Calculated properties

Calculations on a neutral Y vacancy defect in YSc4AlN6 (P3m1, No. 156) (48 atoms per supercell, pure elements as reference) with r2SCAN+D3(BJ)-ATM yield a formation energy of 8.68 eV.
With PET-MAD-S 1.6 (machine-learned potential), we obtain for neutral antisite Pd on the Sn sublattice in Cu2PdSn (Pmn2_1, No. 31) (32 atoms per supercell, pure elements as reference) a formation energy of 0.30 eV.
With HSE06, we obtain for a neutral Se vacancy (site 2 of 2) in Nb2WSe2Te4 (P3m1) (36-atom cell, from the pure elements) (remark: doubtful: it includes the strain energy of another functional's geometry) a formation energy of 4.08 eV.
With PET-OMat-S (machine-learned potential), we obtain for a neutral Ga vacancy defect (site 1 of 3) in Ga5Al2As7 (Imm2, No. 44) (28 atoms per supercell, pure elements as reference) a formation energy of 3.08 eV.
Calculations on neutral interstitial Cd in MgCd2Se3 (Cm, No. 8) (24 atoms per supercell, pure elements as reference) with optB86b-vdW (remark: doubtful: it includes the strain energy of another functional's geometry) yield a formation energy of 2.41 eV.
With r²SCAN, we obtain for a neutral O vacancy defect in H2Cu3O2F4 (P2_1/c, No. 14) (44 atoms per supercell, pure elements as reference) (remark: not the ground state) a formation energy of 3.72 eV.
Calculations on a neutral Mo vacancy in Mo6PtGa (Pm-3) (32-atom cell, from the pure elements) with PBEsol yield a formation energy of 2.99 eV.
With r²SCAN, we obtain for neutral antisite In on the P sublattice (site 4 of 6) in In7GaP6As2 (Pm, No. 6) (32 atoms per supercell, pure elements as reference) (remark: doubtful) a formation energy of 2.34 eV.
With PBEsol, we obtain for a neutral As vacancy in Ba5As2 (P-1) (28-atom cell, As-rich) a formation energy of 3.10 eV.
Calculations on a neutral As vacancy defect in InAlAsSb (P-4m2, No. 115) (32 atoms per supercell, pure elements as reference) with r²SCAN yield a formation energy of 3.23 eV.
With r2SCAN+rVV10, we obtain for a neutral O interstitial in Mg3Y3Rh2Zn (P31m, No. 157) (27 atoms per supercell, pure elements as reference) a formation energy of -4.62 eV.
Calculations on a neutral Nb vacancy defect (site 1 of 3) in Nb5W3 (P4/mmm, No. 123) (32-atom cell, Nb-rich growth conditions) with HSE06 (remark: doubtful: it includes the strain energy of another functional's geometry) yield a formation energy of 5.54 eV.